Q: What does r2SCAN+rVV10 give for Sr/Hf co-doped CaTiO$_{3}$ perovskite (4 Sr replacing Ca and 4 Hf replacing Ti per 8 f.u.) (one quasi-random cell, stress-free, space group P1, pseudocubic axes a ≤ b ≤ c) (remark: not checked against measurements; the perovskite cell's tilts and polarity may come from its cation order)?
A: The maximum deviation of the cell angles from 90° is 0.1 °.

Task: estimate the optB86b-vdW on r2SCAN geometries result for silicon-site tin in tantalum disilicide (No. 180) (remark: not checked against measurements).
Answer: heat of solution of tin (references: bulk Sn and bulk Si) 1.68 eV

Q: What does r2SCAN give for La on Zr's site next to N on O's site in monoclinic ZrO2 (P21/c) (charge 0, on the O site with 4 Zr at 2.15 to 2.27 Å) (remark: such values missed their lab check)?
A: The initial-state ΔBE(O 1s) vs. defect-free crystal (single atom at r = 3.2 Å from defect center) is -0.41 eV, the initial-state O 1s core-level binding-energy shift relative to the perfect crystal (single atom 3.3 Å from the defect center, lower value of the 2 inequivalent sites at that distance) is -0.11 eV, the O 1s BE(defective) − BE(pristine), initial state only, single atom, higher-valued of 2 kinds of site at 3.3 Å from the defect centre is 0.02 eV, the initial-state ΔBE(O 1s) vs. defect-free crystal (single atom at r = 3.5 Å from defect center) is -0.12 eV and the initial-state ΔBE(O 1s) vs. defect-free crystal (single atom at r = 3.6 Å from defect center) is -0.27 eV.

Q: What does HSE06 ΔSCF on r2SCAN+rVV10 geometries give for an In atom (in C2H6In; bonded to 2 C, and to 2 O of the surface) of the adsorbed product of the step O-H* + InMe3 → O-InMe2* + CH4 on a-Al$_{2}$O$_{3}$ (7.2 OH/nm²) (coverage 0.90 per nm²) (remark: not checked against measurements; one small patch, and a learned potential made the glass; the surface is metastable, as it has a lower form; the product may have lower forms)?
A: The XPS chemical shift of In 3d5/2 referenced to In bound to 3 C in gaseous In(CH3)3 is -0.25 eV.